formula, space group, theory, lowest optical phonon frequency at Γ (imaginary shown as negative) [cm-1]
ordered Hf0.5Ti0.5N, "C2/m, monoclinic", SevenNet-l3i5 (machine-learned potential), 121.8